Computed values

We ran rev-vdW-DF2 on Al(N(CH3)2)2(CH3) adsorbed on Al-terminated D023-ZrAl3(110) and found that its change in zero-point vibrational energy (ZPVE) upon adsorption is 0.06 eV, its net adsorbate charge (Bader partitioning of the electron density) is -0.90 e, its Δφ on adsorption at 1.47 nm² per adsorbate is -0.57 eV and its upper end of the adsorbate's harmonic vibrational spectrum is 3009 cm⁻¹. When the reaction O-H* + Al(OMe)3 → O-Al(OMe)2* + MeOH (first ligand exchange) on OH-terminated α-cristobalite SiO2(101) with 4.9 OH nm⁻² as single silanols (cell area 1.63 nm²) is calculated with transition-state theory on r²SCAN+rVV10 (remark: this method missed its lab check on barriers; the products lie above the transition state), the log10 surface reaction rate constant (s⁻¹, from the adsorbed state, 100 °C) is 9.9, the log10 surface reaction rate constant (s⁻¹, from the adsorbed state, 200 °C) is 10.2, the log10 surface reaction rate constant (s⁻¹, from the adsorbed state, 300 °C) is 10.4 and the log10 surface reaction rate constant (s⁻¹, from the adsorbed state, 400 °C) is 10.5. We ran DFT (r2SCAN) on an O atom (bonded to 4 Zn; 2.83 Å from the defect) at an O vacancy holding one H (charge -1; as H on metal; the missing O was bonded to 1 Ga and 3 Zn; nearest metals Zn at 1.8 Å, Zn at 1.9 Å, Ga at 2.3 Å, Zn at 2.4 Å and Zn at 3.3 Å) in amorphous ternary oxide containing gallium and zinc in a mole ratio of 1 to 2 (remark: such values missed their lab check; a learned potential made the glass; metals trap two of the electrons, and in HSE06 such forms are almost never as stable as charge +1; includes a lasting rearrangement of the glass) and found that its ¹⁷O quadrupolar coupling constant C_Q is -1.61 MHz and its electric field gradient asymmetry parameter is 0.27. We ran DFT (r2SCAN) on an In atom (bonded to 6 O; 3.47 Å from the defect) at interstitial H (charge -1; as H on metal; nearest metals Zn at 1.6 Å, In at 1.9 Å, In at 3.0 Å, In at 3.4 Å and In at 3.5 Å) in amorphous oxide with a metal composition of In:Ga:Zn = 3:1:1 (remark: not checked against measurements; a learned potential made the glass; usually not the lowest form at this charge; without the cell's charged background, about 0.2 eV higher per unit of positive charge; with the core hole its sign may differ) and found that its In 1s binding energy shift without final-state effects, relative to the In average in the defect-free film is -0.05 eV and its initial-state contribution to the In 1s binding energy shift, referenced to the same atom with no defect present is 0.04 eV.